We ran LAK on r2SCAN geometries on a Zn atom (bonded to 4 O at 1.92 to 2.04 Å) in amorphous phase of In-Ga-Zn-O with 2:1:2 cation stoichiometry (quenched structure 5, no defects) (remark: such values missed their lab check; a learned potential made the glass) and found that its quadrupole coupling C_Q of ⁶⁷Zn is 20.8 MHz.

When a Zn atom (with a share of the trapped electrons; neighbours O at 1.94, 2.01 and 2.20 Å; nearest metal In at 2.65 Å; 1.89 Å from the defect) at an O vacancy holding one H (charge -1; as H on metal; the missing O was bonded to 2 In, 1 Ga and 1 Zn; nearest metals In at 1.8 Å, Zn at 1.9 Å, Ga at 2.3 Å, In at 2.6 Å and Zn at 3.0 Å) in InGaZnO<sub>4</sub> in the amorphous phase is calculated with DFT-r2SCAN (remark: such values missed their lab check; a learned potential made the glass; it may ionize in a larger cell; metals trap two of the electrons, and in HSE06 such forms are almost never as stable as charge +1), the quadrupole coupling C_Q of ⁶⁷Zn is 20.6 MHz and the field-gradient asymmetry η is 0.82.

When a Zn atom (neighbours O at 1.88, 1.88 and 1.90 Å; nearest metal Zn at 2.63 Å; 2.14 Å from the defect) at an O vacancy (charge +2; the missing O was bonded to 2 In and 2 Zn; nearest metals Zn at 2.1 Å, In at 2.2 Å, In at 2.6 Å, Zn at 2.8 Å and Zn at 3.1 Å) in amorphous phase of In-Ga-Zn-O with 5:1:6 cation stoichiometry is calculated with HSE06 on r2SCAN geometries (remark: such values missed their lab check; a learned potential made the glass), the quadrupole coupling C_Q of ⁶⁷Zn is 58.2 MHz and the field-gradient asymmetry η is 0.10.

We ran LAK on r2SCAN geometries on a Zn atom (neighbours O at 1.87, 1.89 and 2.02 Å; nearest metal Zn at 2.65 Å; 2.58 Å from the defect) at interstitial H (charge +1; as a hydroxyl; nearest metals Zn at 2.2 Å, Ga at 2.3 Å, Zn at 2.4 Å, Zn at 2.6 Å and Ga at 2.6 Å) in gallium zinc oxide (amorphous, 1 Ga per 1 Zn) (remark: such values missed their lab check; a learned potential made the glass) and found that its quadrupole coupling C_Q of ⁶⁷Zn is 47.0 MHz and its field-gradient asymmetry η is 0.73.

When a Zn atom (bonded to 4 O; 3.68 Å from the defect) at interstitial H (charge -1; as H on metal; nearest metals In at 1.8 Å, Zn at 2.7 Å, In at 2.8 Å, Zn at 2.9 Å and Zn at 2.9 Å) in amorphous In-Zn oxide (In:Zn = 1:5) is calculated with LAK on r2SCAN geometries (remark: such values missed their lab check; a learned potential made the glass; usually not the lowest form at this charge; includes a lasting rearrangement of the glass; the sign means little, as η is near 1), the quadrupole coupling C_Q of ⁶⁷Zn is 7.2 MHz.

When a Zn atom (bonded to 4 O; 3.85 Å from the defect) at interstitial H (charge +1; as a hydroxyl; nearest metals Zn at 2.5 Å, Zn at 2.5 Å, Zn at 2.6 Å, Ga at 3.1 Å and In at 3.6 Å) in amorphous phase of In-Ga-Zn-O with 1:3:6 cation stoichiometry is calculated with DFT-r2SCAN (remark: such values missed their lab check; a learned potential made the glass; includes a lasting rearrangement of the glass), the quadrupole coupling C_Q of ⁶⁷Zn is 21.6 MHz and the field-gradient asymmetry η is 0.05.

When a Zn atom (bonded to 4 O; 2.41 Å from the defect) at an O vacancy (charge +2; the missing O was bonded to 2 In and 2 Zn; nearest metals Zn at 2.3 Å, Zn at 2.4 Å, In at 2.5 Å, In at 2.6 Å and Zn at 2.9 Å) in indium zinc oxide (amorphous, 1 In per 3 Zn) is calculated with HSE06 on r2SCAN geometries (remark: such values missed their lab check; a learned potential made the glass), the quadrupole coupling C_Q of ⁶⁷Zn is 36.9 MHz.

When a Zn atom (bonded to 4 O at 1.93 to 2.11 Å) in amorphous In-Ga-Zn oxide (In:Ga:Zn = 3:2:1) (defect-free, quenched sample 3) is calculated with r2SCAN with semicore states (remark: such values missed their lab check; a learned potential made the glass), the quadrupole coupling C_Q of ⁶⁷Zn is 21.3 MHz.

We ran r2SCAN with semicore states on a Zn atom (bonded to 4 O at 1.97 to 2.09 Å) in gallium zinc oxide (amorphous, 1 Ga per 5 Zn) (quenched structure 4, no defects) (remark: such values missed their lab check; a learned potential made the glass; the sign means little, as η is near 1) and found that its quadrupole coupling C_Q of ⁶⁷Zn is -18.8 MHz.

When a Zn atom (bonded to 5 O; to 4 O without the defect; 3.82 Å from the defect) at interstitial H (charge +1; as a hydroxyl; nearest metals In at 2.6 Å, In at 2.6 Å, In at 2.7 Å, Zn at 2.8 Å and Zn at 2.9 Å) in amorphous In-Zn oxide (In:Zn = 2:1) is calculated with DFT-r2SCAN (remark: such values missed their lab check; a learned potential made the glass), the quadrupole coupling C_Q of ⁶⁷Zn is -19.5 MHz and the field-gradient asymmetry η is 0.34.

When a Zn atom (bonded to 5 O; 3.94 Å from the defect) at an O vacancy holding two H (charge 0; as two H on metals; the missing O was bonded to 1 In and 3 Zn; nearest metals Zn at 1.9 Å, Zn at 2.0 Å, In at 2.1 Å, Zn at 2.7 Å and Zn at 2.9 Å) in indium zinc oxide (amorphous, 1 In per 2 Zn) is calculated with DFT-r2SCAN (remark: such values missed their lab check; a learned potential made the glass; the sign means little, as η is near 1), the quadrupole coupling C_Q of ⁶⁷Zn is 8.0 MHz and the field-gradient asymmetry η is 0.90.

When a Zn atom (with a share of the trapped electrons; neighbours O at 2.01, 2.05 and 2.08 Å; nearest metal Zn at 2.44 Å; 4.5 Å from the defect) at interstitial H (charge -1; as a hydroxyl; nearest metals Zn at 2.3 Å, Zn at 2.5 Å, Zn at 2.5 Å, Zn at 2.6 Å and Zn at 2.9 Å) in amorphous phase of In-Ga-Zn-O with 1:1:4 cation stoichiometry is calculated with HSE06 on r2SCAN geometries (remark: such values missed their lab check; a learned potential made the glass; metals trap two of the electrons, and in HSE06 such forms are almost never as stable as charge +1; includes a lasting rearrangement of the glass), the quadrupole coupling C_Q of ⁶⁷Zn is 15.8 MHz and the field-gradient asymmetry η is 0.58.

When a Zn atom (bonded to 5 O; to 4 O without the defect; 2.19 Å from the defect) at an O vacancy (charge +2; the missing O was bonded to 2 Ga and 1 Zn; nearest metals Ga at 1.4 Å, Zn at 2.2 Å, Ga at 2.5 Å, Zn at 2.7 Å and Zn at 2.8 Å) in amorphous phase of In-Ga-Zn-O with 2:1:3 cation stoichiometry is calculated with HSE06 on r2SCAN geometries (remark: such values missed their lab check; a learned potential made the glass; includes a lasting rearrangement of the glass), the quadrupole coupling C_Q of ⁶⁷Zn is 10.9 MHz.

When a Zn atom (bonded to 4 O; 3.89 Å from the defect) at an O vacancy (charge +2; the missing O was bonded to 1 Ga and 2 Zn; nearest metals Zn at 2.1 Å, Zn at 2.1 Å, Ga at 2.5 Å, Zn at 2.9 Å and Zn at 3.3 Å) in gallium zinc oxide (amorphous, 1 Ga per 2 Zn) is calculated with DFT-r2SCAN (remark: such values missed their lab check; a learned potential made the glass; includes a lasting rearrangement of the glass), the quadrupole coupling C_Q of ⁶⁷Zn is -25.9 MHz and the field-gradient asymmetry η is 0.60.

We ran LAK on r2SCAN geometries on a Zn atom (bonded to 4 O; 2.82 Å from the defect) at interstitial H (charge -1; as a hydroxyl; nearest metals In at 2.5 Å, In at 2.5 Å, In at 2.7 Å, Zn at 2.8 Å and In at 2.9 Å) in amorphous In-Zn oxide (In:Zn = 1:1) (remark: such values missed their lab check; a learned potential made the glass; it may ionize in a larger cell; metals trap two of the electrons, and in HSE06 such forms are almost never as stable as charge +1; the sign means little, as η is near 1) and found that its quadrupole coupling C_Q of ⁶⁷Zn is 18.8 MHz.

When a Zn atom (bonded to 4 O and 1 H; to 4 O without the defect; 1.85 Å from the defect) at interstitial H (charge -1; as H on metal; nearest metals In at 1.8 Å, Zn at 1.9 Å, In at 2.8 Å, Zn at 2.9 Å and In at 2.9 Å) in amorphous In-Zn oxide (In:Zn = 5:1) is calculated with HSE06 on r2SCAN geometries (remark: such values missed their lab check; a learned potential made the glass; usually not the lowest form at this charge), the quadrupole coupling C_Q of ⁶⁷Zn is -15.6 MHz.

When a Zn atom (bonded to 3 O; to 4 O without the defect; 1.72 Å from the defect) (the higher in coupling of 2 such) at an O vacancy (charge 0; the missing O was bonded to 1 Ga and 3 Zn; nearest metals Ga at 1.4 Å, Zn at 1.7 Å, Zn at 1.7 Å, Zn at 2.3 Å and Zn at 3.3 Å) in amorphous In-Ga-Zn oxide (In:Ga:Zn = 1:1:2) is calculated with HSE06 on r2SCAN geometries (remark: such values missed their lab check; a learned potential made the glass), the quadrupole coupling C_Q of ⁶⁷Zn is 26.2 MHz.

We ran DFT-r2SCAN on a Zn atom (bonded to 4 O and 1 H; to 4 O without the defect; 1.97 Å from the defect) at an O vacancy holding one H (charge +1; as H on metal; the missing O was bonded to 1 In, 1 Ga and 1 Zn; nearest metals Ga at 1.8 Å, Zn at 2.0 Å, In at 2.2 Å, In at 3.3 Å and In at 3.7 Å) in amorphous phase of In-Ga-Zn-O with 10:1:1 cation stoichiometry (remark: such values missed their lab check; a learned potential made the glass; the structure isn't a minimum in HSE06) and found that its quadrupole coupling C_Q of ⁶⁷Zn is 29.2 MHz and its field-gradient asymmetry η is 0.18.

We ran HSE06 on r2SCAN geometries on a Zn atom (bonded to 4 O; 2.70 Å from the defect) at an O vacancy holding two H (charge +2; as one H on metal and a hydroxyl; the missing O was bonded to 2 Ga and 1 Zn; nearest metals Ga at 1.7 Å, Zn at 2.0 Å, Ga at 2.5 Å, Zn at 2.9 Å and Ga at 3.1 Å) in gallium zinc oxide (amorphous, 2 Ga per 1 Zn) (remark: such values missed their lab check; a learned potential made the glass; includes a lasting rearrangement of the glass) and found that its quadrupole coupling C_Q of ⁶⁷Zn is 21.9 MHz.

When a Zn atom (neighbours O at 1.91, 1.91 and 2.06 Å; H at 1.64 Å; nearest metal Ga at 3.01 Å; 1.64 Å from the defect) at an O vacancy with one H 2.6 Å away (charge -1; as H on metal; the missing O was bonded to 3 In and 1 Zn; the metals nearest to the vacant site are Ga at 1.7 Å, In at 1.7 Å, In at 2.5 Å, In at 2.9 Å and Zn at 3.2 Å) in amorphous phase of In-Ga-Zn-O with 4:1:1 cation stoichiometry is calculated with DFT-r2SCAN (remark: such values missed their lab check; a learned potential made the glass; metals trap two of the electrons, and in HSE06 such forms are almost never as stable as charge +1; the sign means little, as η is near 1), the quadrupole coupling C_Q of ⁶⁷Zn is -18.3 MHz and the field-gradient asymmetry η is 0.95.

When a Zn atom (neighbours O at 1.94, 2.06 and 2.13 Å; H at 1.61 Å; nearest metal Zn at 2.83 Å; 1.61 Å from the defect) at an O vacancy with one H 2.1 Å away (charge -1; as H on metal; the missing O was bonded to 2 Ga and 1 Zn; the metals nearest to the vacant site are Ga at 1.6 Å, Zn at 1.9 Å, Ga at 1.9 Å, Ga at 2.7 Å and Zn at 3.4 Å) in amorphous In-Ga-Zn oxide (In:Ga:Zn = 2:1:1) is calculated with LAK on r2SCAN geometries (remark: such values missed their lab check; a learned potential made the glass; it may ionize in a larger cell; metals trap two of the electrons, and in HSE06 such forms are almost never as stable as charge +1; the sign means little, as η is near 1), the quadrupole coupling C_Q of ⁶⁷Zn is -34.0 MHz and the field-gradient asymmetry η is 0.93.